DFT results

Compound, Symmetry, Method, ε(0)
FeInAlF6, C2, r2SCAN+U and HSE06, 12.5
CsIn(HPO4)2, P-1, r²SCAN, 7.2
SrRu2O6, P-31m, PBEsol+U, 18.8
CsTmS2, P6_3/mmc, r2SCAN and r2SCAN+rVV10, 11.1